Computed values

- Hg1 Pb3 S2 Se2 [R3m, #160]: DFT (PBEsol) cell volume per atom 25.6 A^3/atom
- Se8 Sn3 V1 [P-3m1, #164]: r2SCAN+D3(BJ) (remark: doubtful: it includes the strain energy of another functional's geometry) enthalpy of formation -0.50 eV/atom
- Hf1 Se6 Zr5 [P-62m, #189]: DFT (r2SCAN) elastic stiffness c33 188.6 GPa, elastic stiffness c44 63.78 GPa, isotropic Poisson ratio (VRH) 0.322, polycrystalline longitudinal sound velocity 4.856 km s⁻¹, shear sound speed (polycrystalline) 2.489 km s⁻¹, Debye temperature from elastic wave velocities 293.5 K
- Zr2IClBr4 [Cm], Cm order with 67% unlike pairs: r2SCAN+D3(BJ) enthalpy of formation -1.78 eV/atom